DFT results

crystal & symmetry & case & experiment & method & remark & result \\
\hline
TiTaNb6 & Amm2 & - & - & r²SCAN+SOC & - & atomic volume 17.9 Å^3/atom \\
MgZn3S2Se2 & Fmm2 & - & - & LDA & - & atomic volume 21.1 Å^3/atom \\
LaPdO4 & P-1 & - & - & r2SCAN & doubtful: the cells may be in different spin or electronic states, so their differences needn't come from the stated change & computed E_g 0.00 eV \\
Al5InAs6 & P-31m & uniaxial [1-100] strain of -3%, laterally clamped & - & HSE03 & - & computed E_g 0.00 eV \\
Hf3MoSe5Te3 & P3m1 & - & - & LDA & doubtful: it includes the strain energy of another functional's geometry & formation energy from the elements -0.89 eV atom⁻¹ \\
Mg3Sc4Al & P4/mmm & - & - & MACE-MPA-0 (machine-learned potential) & - & compression modulus 57 GPa \\
ErSeF & P4/nmm & on the lattice of ErSF & - & r2SCAN & - & magnetic moment 0.97 Bohr magnetons per atom \\
CaPbTi2O6 & Pmm2 & - & - & PBEsol & without LO-TO splitting & maximum zone-center phonon frequency (no LO-TO splitting) 749 cm-1 \\
Ni8Sn & I4/mmm & - & - & r2SCAN & - & atomic volume 11.4 Å^3/atom \\
CaSnPbTe3 & Imm2 & - & - & r2SCAN & doubtful & reciprocal of the direction-averaged inverse hole effective mass 0.197 m_0 \\
IrGa2 & Fm-3m & - & - & vdW-DF-C09 & without LO-TO splitting & maximum zone-center phonon frequency (no LO-TO splitting) 202 cm-1 \\
Na2SiSO6 & R3 & - & - & r2SCAN & - & static dielectric constant 7.6 \\
AsSeCl & C2/m & at a pressure of 1 GPa & - & DD-PBE0 & - & computed E_g 1.49 eV \\
Al2PAsO8 & Cmmm & - & - & PBEsol & - & formation energy from the elements -2.25 eV atom⁻¹ \\
RbTlSb2S4 & C2 & - & - & HSE06 & doubtful: it relaxed to a cell whose proportions differ from the given one's by over 8% & formation energy from the elements -0.57 eV atom⁻¹ \\
SnPbGe2Te6 & P312 & +1% equibiaxial strain in (0001), other strain components zero & - & r²SCAN+rVV10 & - & mean density of states in a window of roughly ±0.2 eV centred on E_F 0.268 states/eV per atom; strain energy 1.419 meV/atom; ⟨σ_∥⟩ (tension positive) 0.733 GPa \\
Sr2OTe & P4/nmm & - & - & HSEsol & - & computed minimum direct band gap 2.751 eV \\
MgPb2SnSe4 & C2/m & at a pressure of 1 GPa & - & HSE06 & - & computed minimum direct band gap 0.908 eV \\
Zr2NbMo3 & R-3m & - & - & PBEsol & - & formation energy from the elements -0.11 eV atom⁻¹ \\
ScIr2In & Fm-3m & - & - & r2SCAN & - & formation energy from the elements -0.75 eV atom⁻¹ \\
cubic ferrosoferric oxide & - & uniaxial strain ∥ [001]: -3% & unstrained Fe3O4 (inverse spinel, Fd-3m): saturation moment per atom 0.57 μB (0 K, rounded value) & HSE06 & - & magnetic moment 2.00 Bohr magnetons per atom \\
GaAl3N3As & P3m1 & (0001) in-plane biaxial strain of -2.4% & - & N12 & without LO-TO splitting & maximum zone-center phonon frequency (no LO-TO splitting) 730 cm-1 \\
CaNbOsGa & F-43m & - & - & HSE06 & - & atomic volume 16.8 Å^3/atom \\
SnGeSSe3 & P3m1 & - & - & BEEF-vdW & doubtful: the gap is so narrow that the bands may be crossed or inverted & computed minimum direct band gap 0.503 eV \\